Simulation summary

We ran PBEsol on the (100) surface of ZrMnPt2 (I4/mmm) (10.0 Å film) and found that its magnetization M is 0.9 μ_B/atom. We ran PET-OMat-S (machine-learned potential) on intermetallic HfAuAl (P6₃/mmc, #194) and found that its lowest zone-centre optic mode frequency (negative when imaginary) is -34.28 cm⁻¹. We ran HSE06 on the (10-10) surface of intermetallic Ca₂Cu₃Zn (P6₃/mmc, #194) (t_film = 9.2 Å) (remark: doubtful) and found that its electronic density of states near the Fermi level (within about 0.2 eV) is 0.397 states/eV per atom. When Au₂Rh₂Ge₂Se₅S₃ (Cm, #8) is calculated with PBEsol, the E_f is -0.3 eV atom⁻¹. We ran HSE06+D3 on O substituting for S (site 1 of 3) in Si2S3Se (Cm) (4.17% O) and found that its computed width of the largest electronic gap close to EF is 3.826 eV and its computed energy gap between occupied and unoccupied states is 3.826 eV. When intermetallic TiAl₂ (I4₁/amd, #141) is calculated with optB88-vdW, the electronic density of states near the Fermi level (within about 0.4 eV) is 0.462 states/eV per atom. We ran BLYP on vanadium substituting for W (7-fold site) in molybdenum tungsten oxide (MoW₂O₈) (Amm2, #38) (1 of 6 replaced) and found that its electronic density of states near the Fermi level (within about 0.4 eV) is 0.258 states/eV per atom. We ran r2SCAN on vanadium substituting for Ta in intermetallic TiTaCo₂Al₄ (P4mm, #99) (1 of 4 replaced) and found that its electronic density of states near the Fermi level (within about 0.4 eV) is 0.644 states/eV per atom.